DFT results

[transition-state theory on rev-vdW-DF2//r2SCAN+rVV10] amorphous Si3N4 surface with 4.3 NH2 nm⁻² and 4.3 NH nm⁻², reaction Mo(CO)6 → Mo(CO)5* + CO at a full inhibitor layer of butanoic acid (bound by nPrCOOH + NH2* → C4H7O2* + NH3; 4.3 per nm²), less one molecule per cell,, 1.16 nm² surface unit cell, gas-phase pressure of 10 Pa (remark: not checked against measurements; an unconfirmed saddle; its edge-sharing tetrahedra may be unusually reactive; one patch of a glass that a learned potential made; the separated products may be too high; the slab has a lower form; with estimated vibrations): log10(net TOF / s⁻¹) at 150 °C, without competing reactions = -16.6, log10(net TOF / s⁻¹) at 250 °C, without competing reactions = -13.5, log10(net TOF / s⁻¹) at 350 °C, without competing reactions = -11.3
[B2GP-PLYP-D3(BJ)//ωB97X-D3(BJ)] dissociative electron ionisation of an isolated SiOBr molecule giving neutral SiO, Br⁺ and 2 outgoing electrons (remark: not checked against measurements): E_th (thermochemical, 0 K) = 12.88 eV
[scalar-relativistic r2SCAN] Br + Ta system (two neutral atoms in free space), lowest of the calculated electronic states: energy separation of the two lowest-lying electronic configurations found at an internuclear distance of 2.2 Å = 0.23 eV
[PBEsol (partly with r2SCAN force constants) + T-matrix and Boltzmann transport] α-gallium(III) oxide, indium at the gallium position (In_Ga), isotropic average, with 1e20 neutral defects per cm³ (remark: the same calculation in r2SCAN missed its lab check): relative decrease in lattice thermal conductivity κ_L at room temperature = 5.0 %, additional thermal resistivity at room temperature = 3.4 m K/kW